DFT results

PET-MAD-S 1.6 (machine-learned potential) run on In3AlSbAs3 (Pmm2) finished: Hill shear modulus = 24.94 GPa, Hill-averaged Young's modulus = 64.80 GPa
SevenNet-l3i5 (machine-learned potential) run on GaBAsSb (P3m1) (remark: doubtful: the cell is unstable against strain in DFT) finished: Hill shear modulus = 17.70 GPa, Hill-averaged Young's modulus = 48.34 GPa, C11 = 105.6 GPa, C12 = 60.59 GPa, C13 = 41.36 GPa, C33 = 67.53 GPa
MACE-MPA-0 (machine-learned potential) run on lithium magnesium lead oxide Li4MgPbO4 (C2/m) finished: Hill shear modulus = 36.98 GPa, Hill-averaged Young's modulus = 94.71 GPa, polycrystalline Poisson's ratio ν (Hill average) = 0.281, longitudinal wave velocity of the polycrystalline aggregate = 5.239 km/s, transverse sound velocity vt of the polycrystalline aggregate = 2.893 km/s, θD from the mean sound velocity = 417.4 K
PET-OMat-S (machine-learned potential) run on In4P2AsSb (C2) finished: Hill shear modulus = 24.72 GPa, Hill-averaged Young's modulus = 63.34 GPa, highest Gamma-point phonon wavenumber of the calculated cell = 293.1 cm⁻¹, energy per atom referenced to the Pmm2 atomic arrangement = 0.060 meV atom⁻¹, polycrystalline Poisson's ratio ν (Hill average) = 0.281, empirically estimated Vickers hardness = 3.733 GPa
LDA run on InSbSe2Te (R3m) finished: Hill shear modulus = 16.19 GPa, Hill-averaged Young's modulus = 43.33 GPa, C11 = 88.78 GPa, C12 = 40.19 GPa, C13 = 31.16 GPa
MACE-MPA-0 (machine-learned potential) run on Pt3CoGe2Si2 (Pm) finished: Hill shear modulus = 63.82 GPa, Hill-averaged Young's modulus = 170.5 GPa
MACE-MPA-0 (machine-learned potential) run on indium scandium oxide In3ScO6 (R3) finished: Hill shear modulus = 64.80 GPa, Hill-averaged Young's modulus = 170.8 GPa, C11 = 265.6 GPa, C12 = 134.2 GPa, C13 = 103.5 GPa, C33 = 210.2 GPa
GFN1-xTB (tight binding) run on Ga4Al2PAs5 (P3m1) finished: Hill shear modulus = 30.02 GPa, Hill-averaged Young's modulus = 77.37 GPa, C11 = 108.3 GPa, C12 = 45.87 GPa, C13 = 29.69 GPa, C33 = 121.7 GPa
SevenNet-l3i5 (machine-learned potential) run on Ge5Si7 (P3m1) finished: Hill shear modulus = 41.02 GPa, Hill-averaged Young's modulus = 105.5 GPa, C11 = 140.6 GPa, C12 = 55.45 GPa, C13 = 50.69 GPa, C33 = 143.3 GPa
RPBE run on CuAu-ordered GaAlAs2 (P-4m2) finished: Hill shear modulus = 39.03 GPa, Hill-averaged Young's modulus = 96.37 GPa
MACE-MPA-0 (machine-learned potential) run on Zn4GaAl7 (R3m) finished: Hill shear modulus = 23.08 GPa, Hill-averaged Young's modulus = 61.39 GPa, C11 = 96.00 GPa, C12 = 44.12 GPa, C13 = 40.36 GPa, C33 = 99.24 GPa
PET-OMAD-S (machine-learned potential) run on cadmium tin antimonide CdSnSb2 (R3m) finished: Hill shear modulus = 13.95 GPa, Hill-averaged Young's modulus = 37.60 GPa, C11 = 65.98 GPa, C12 = 39.43 GPa, C13 = 25.01 GPa, C33 = 62.52 GPa